HSE06 gives K2SrBe2F8 in R-3m, No. 166 an atomic volume of 14 Å³/atom.
r2SCAN+rVV10 predicts that Ga3Al2N2Sb3 in Cm has a computed energy band gap of 0.0 eV.
LMBJ predicts that beta-stannous sulfide ((010) plane strained biaxially by +2%) has an electron effective mass of 0.27 m_0. Experiment gives unstrained SnS (Pnma) an electron mass of 0.45 m_e (density-of-states, approximate).
PBEsol predicts that Mn2ZrCSi in Cmcm (no spin) has an atomic volume of 12 Å³/atom.
MS0 gives YScOS2 in P4/nmm, No. 129 a hole effective mass m_h* harmonically averaged over directions of 0.958 m_0.
HSE06 predicts that Co2FePd in P4/nmm has an average DOS within approximately ±0.2 eV of the Fermi level of 0.354 states/eV per atom, a spin polarization ratio near the Fermi energy of -43.47 % and a highest spin moment of any atom of 3.163 Bohr magnetons.
HSE06+D3 predicts that carbon dioxide in P42/mnm, No. 136 (1.5 GPa) (remark: doubtful: two programs disagree under rVV10) has a volumetric change of -12.70 %.
rev-vdW-DF2 gives C10H8As3O6Nb in C2, No. 5 an electron effective mass of 1.03 m_0.
TM predicts that Ge2Si2C in Imm2 has an average DOS within approximately ±0.2 eV of the Fermi level of 0.095 states/eV per atom.
r2SCAN gives SrIn6Zn4 in P-6m2, No. 187 an atomic volume of 23 Å³/atom.
HSE06 gives RaMnTeO6 in P312, No. 149 (6 GPa) a computed energy band gap of 4.0 eV.
HSE06 predicts that Ga2AlB2As5 in R3m (R3m order with 10% unlike pairs) has a density of 4.915 g cm⁻³, a nearest-neighbor distance averaged over all atoms of 2.236 Å, a unit-cell edge length a of 3.756 Å and a cell length c of 93.34 Å.
PBEsol+DMFT predicts that MoW3SSe7 in P3m1, No. 156 has a largest long-lived d-shell local moment in the paramagnetic state of 0.062 Bohr magnetons and a max. d-shell μ_inst of 1.752 Bohr magnetons.
HSE06+D3 gives indium(II) selenide in C2/m, No. 12 ((100) plane strained biaxially by -0.5%) (remark: doubtful) a hole effective mass m_h* harmonically averaged over directions of 0.406 m_0. As measured, unstrained InSe (γ, R3m) has a hole mass of 0.73 m_e (in the basal plane, photoluminescence).
PBEsol gives PbTi3O7 in P21/m, No. 11 (under uniaxial strain of -1.5% in the [010] direction) an atomic volume of 12 Å³/atom.
MGGAC predicts that PdCo2Ni2Si10 in R3m, No. 160 (3 GPa) has an average DOS within approximately ±0.4 eV of the Fermi level of 0.185 states/eV per atom.
TASK predicts that SrHfPb2O6 in F-43m, No. 216 (remark: doubtful) has a hole effective mass m_h* harmonically averaged over directions of 1.501 m_0.
HSE06 gives MgSnPAs in I212121, No. 24 a computed direct band gap of 1.710 eV and a hole effective mass m_h* harmonically averaged over directions of 0.283 m_0.
HSE06+BSE predicts that Ni2In-type strontium difluoride in P63/mmc, No. 194 (3 GPa) has an optical reflectivity at a wavelength of 589 nm of 5.945 %, a 589 nm refractive index of 1.645, a 193 nm refractive index of 1.913 and an Im(ñ) at 193 nm of 0.000. Experiment gives SrF2 (Fm-3m) at ambient pressure a refractive index of 1.44 (nominal over transparency range).
PBEsol predicts that Sn2SSeTe2 in P1, No. 1 has a hole effective mass m_h* harmonically averaged over directions of 0.207 m_0 and a total energy with respect to the C2 configuration with 100% unlike-atom pairs of -1.574 meV per atom.
revTPSS predicts that NaLaZr2O6 in P4/mmm, No. 123 has a computed energy band gap of 3.3 eV.
r2SCAN gives CrWB8 in Pmn21, No. 31 (4 GPa) a unit-cell edge length a of 2.908 Å, a b of 11.20 Å, a cell length c of 4.835 Å, a density of 6.798 g cm⁻³, a nearest-neighbor distance averaged over all atoms of 1.826 Å and a smallest first-neighbour distance of boron of 1.711 Å.
PET-MAD-S 1.6 (machine-learned potential) predicts that Ag2AlGaSe4 in I-4, No. 82 ((001) plane strained biaxially by -0.8%) has an atomic volume of 25 Å³/atom.
r2SCAN predicts that UBi2O6 in P-3m1, No. 164 ((0001) plane strained biaxially by +1.5%, remaining dimensions unchanged) has a nearest-neighbor distance averaged over all atoms of 2.210 Å, a smallest first-neighbour distance of uranium of 1.986 Å and a largest U–ligand distance in the first coordination shell of 1.986 Å.